Simulation summary

HgSnAs2 (#122) / HSE06 hybrid DFT / computed bandgap energy: 0.00 eV
BaSc2Y (#123) / r2SCAN meta-GGA / V/N: 34.5 Å^3/atom
Sc2CaSnO6 (#146) / DFT (PBEsol) / bulk modulus K: 158 GPa
RbCsAg2Au2P2 (#5) / r2SCAN meta-GGA / mean bond length at the Au site for 2-fold coordination: 2.348 Å / mean bond length at the Ag site for 2-fold coordination: 2.382 Å
CuHf2As3 (#115) / DFT (PBEsol) / bulk modulus K: 129 GPa
Ir2PtNi (#119), (001) in-plane biaxial strain of -0.75% / PBEsol+DMFT / largest persistent d-electron local moment in the paramagnet: 0.199 Bohr magnetons / max. instantaneous d moment: 1.055 Bohr magnetons / QP mass enhancement: 1.267
TaTiW4Mo2 (#115) / r2SCAN meta-GGA / V/N: 16.0 Å^3/atom
CdHgZn2Te4 (#111) / HSE06 hybrid DFT / theoretical density: 6.180 g/cm3 / avg. NN distance rNN: 2.717 Å / lattice parameter a: 6.335 Å / c-axis lattice parameter: 6.388 Å / average distance from the Te site to its 4 nearest neighbors: 2.753 Å
TiAu5 (#65) / r2SCAN meta-GGA / lattice parameter a: 4.217 Å / unit-cell parameter b: 12.41 Å / c-axis lattice parameter: 3.970 Å / theoretical density: 16.51 g/cm3 / avg. NN distance rNN: 2.826 Å / shortest Ti–neighbor distance in the first coordination shell: 2.821 Å
V2AgPd5 (#139), keeping the V2NiPd5 lattice / vdW-DF2 / DOS within ~0.2 eV of EF: 1.130 states/eV per atom / spin polarisation near the Fermi level: 87.51 % / maximum spin magnetic moment on a single atom: 1.728 Bohr magnetons
WV2S6 (#148) / DFT-LDA / DOS within ~0.2 eV of EF: 0.649 states/eV per atom
InMgF3 (#221) / r2SCAN meta-GGA / V/N: 13.4 Å^3/atom
TiTaCr4 (F-43m), -1% biaxial strain in the (110) plane / r2SCAN meta-GGA / lowest Γ-point phonon frequency excluding acoustic modes (imaginary reported as negative): 178.3 cm⁻¹
Mg6La4LiAg (#42) / DFT (PBEsol) / DOS within ~0.4 eV of EF: 0.820 states/eV per atom / polycrystalline shear modulus in the Voigt-Reuss-Hill approximation: 20.78 GPa / E_VRH: 52.44 GPa / Hill-averaged Poisson ratio: 0.262 / aggregate compressional wave velocity VP: 3.863 km/s / aggregate shear-wave velocity VS: 2.195 km/s
RbSrCaO6I (#146) / r2SCAN meta-GGA / V/N: 16.2 Å^3/atom
Rb4SeTe (#166) / DFT-LDA (remark: without LO-TO splitting) / highest Γ-point phonon frequency: 116 cm⁻¹